DFT results

LiNiSO4F (P-1), neutral O vacancy (site 1 of 4), 32-atom cell by DFT-r2SCAN => net μ_spin per cell 0.000 μB, largest local spin magnetic moment μ_spin 1.726 μB
Mg2V2O7 (C2/c) by DFT-r2SCAN => lattice constant a 7.507 Å, lattice parameter b 8.292 Å, unit cell dimension c 10.12 Å
HfV6Ga6 (Immm), neutral Ga_V (site 1 of 2), 26 atoms per supercell by DFT-r2SCAN => DOS within ~0.4 eV of EF 0.697 states/eV per atom
Fe13Si2 (C2/m), (100) surface, 11.3 Å film by DFT-r2SCAN (remark: doubtful) => work function Φ 4.26 eV
La3PSe2 (P-3m1), neutral N interstitial, 24-atom cell, from the pure elements by DFT-HSE06 (remark: doubtful: it includes the strain energy of another functional's geometry) => E_form -0.78 eV
Ti4VAl2C3 (R-3m) by DFT-r2SCAN => lattice constant a 3.041 Å, unit cell dimension c 47.89 Å
InB2As3 (Imm2) by DFT-PBEsol (remark: doubtful: it relaxed to a cell whose proportions differ from the given one's by over 8%) => DOS within ~0.4 eV of EF 0.078 states/eV per atom, Voigt–Reuss–Hill shear modulus 62.36 GPa, polycrystalline Young's modulus (Hill) 154.6 GPa, Hill-averaged Poisson ratio 0.239, longitudinal wave velocity of the polycrystalline aggregate 5.639 km s⁻¹, shear sound speed (polycrystalline) 3.300 km s⁻¹
8H-ZnS (P63mc), F_S (site 3 of 4), 4.17% F doping by DFT-r2SCAN => calculated largest spacing between adjacent energy levels near the Fermi level 1.814 eV, calculated energy of the lowest unoccupied state relative to the highest occupied state 0.000 eV [experimental value: undoped ZnS (8H, P63mc): band gap = 3.83 eV]